formula & space group & method & remark & calculated band gap [eV] \\
\hline
La5Ir2Cu & I4/mcm & r²SCAN & - & 0.0 \\
NiAuBi3 & C2/m & r²SCAN & - & 0.0 \\
Ce5Nd3N8 & R-3m & HSE & 4f levels left out & 0.0 \\
SrNi2GeN & Cmcm & r²SCAN & - & 0.0 \\
Li2Ag3OsO6 & C2/m & r²SCAN & - & 0.2 \\
Ca4SnBi2 & C2/m & HSE & - & 0.0 \\
Sr6N3HCl2 & P-3m1 & r²SCAN & - & 2.2 \\
RbTlSb & C2/m & HSE & - & 0.0 \\
RbK2TlI4 & P2/m & HSE & - & 4.3 \\
CaZr4N6 & Cmcm & HSE & - & 1.5 \\
Na6GeI8 & Fm-3m & HSE & - & 3.6 \\
LaYPt4Sn2 & P-6m2 & r²SCAN & - & 0.0 \\
Cs2NaErBr6 & Fm-3m & r2SCAN+rVV10 & 4f levels left out & 4.9 \\
CaLaPt2Si2 & P-3m1 & r²SCAN & - & 0.0 \\
Ba6PTe2I3 & C2/m & HSE & - & 0.0 \\
TmPtSn & P-62m & r²SCAN & 4f levels left out & 0.0 \\
La2PN & P2/c & HSE & - & 0.9 \\
Ba2ScO3Br & P4/nmm & HSE & - & 5.0 \\
RbLiCrTe3 & P21/m & r2SCAN+rVV10 & - & 0.0 \\
AgBOF2 & P2_1/c & HSE & - & 4.2 \\
TlUBr4 & C2/c & HSE & - & 0.2 \\
CaZr(AsO4)2 & I-4m2 & HSE & - & 5.7 \\
Sr2YMnO5 & Cmc2_1 & HSE & - & 3.2 \\
BiCu3O2(SeO3)2Br & Pmmn & r2SCAN+rVV10 & - & 0.9 \\